r2SCAN+U run on V3O7 [Pbca] finished: formation energy per atom = -2.34 eV per atom; vs experiment: V3O7 (C2/c): formation enthalpy = -2327.9 kJ/mol (298 K)
DFT (r2SCAN) run on EuF2 (europium difluoride) [Pnma] finished: formation energy per atom = -4.08 eV per atom; vs experiment: EuF2 (Fm-3m): formation enthalpy = -4.104 eV/atom
DFT (r2SCAN) run on ZrHf3Lu2C3N3 [Pmma] finished: formation energy per atom = -1.55 eV per atom
PBE0 run on BaLi2GeS4 [I-42m] finished: formation energy per atom = -1.41 eV per atom
DFT (r2SCAN) run on In8Rh15La16C [Imm2] finished: formation energy per atom = -0.73 eV per atom
HSE06+D3 run on greenockite (cadmium sulphide) finished: formation energy per atom = -0.74 eV per atom; vs experiment: formation enthalpy = -149.4 kJ/mol (hexagonal, 298 K)
DFT (r2SCAN) run on ScRbF4 [Cmcm] finished: formation energy per atom = -3.88 eV per atom
DFT (r2SCAN) run on PtPd2Ni2 [R-3m] finished: formation energy per atom = -0.05 eV per atom
DFT (r2SCAN) run on BZT (barium zinc tantalate) finished: formation energy per atom = -3.11 eV per atom
DFT (r2SCAN) run on Pt4NaSi3 [P4/mmm] finished: formation energy per atom = -0.72 eV per atom
DFT (r2SCAN) run on SrNbO3 [Cmcm] finished: formation energy per atom = -3.07 eV per atom
r2SCAN+rVV10 run on KAl5O2N4 [I-4m2] finished: formation energy per atom = -1.99 eV per atom
DFT (PBEsol) run on Zr3Mo2Ga3B [P63/mcm] finished: formation energy per atom = -0.57 eV per atom
hybrid DFT (HSE06) run on 3R-silver aluminum oxide finished: formation energy per atom = -2.03 eV per atom
r2SCAN+U run on Li4Mn11O24 [C2/m] finished: formation energy per atom = -1.93 eV per atom
DFT (r2SCAN) run on ordered AlAs0.0625P0.9375 [P2/m] finished: formation energy per atom = -0.70 eV per atom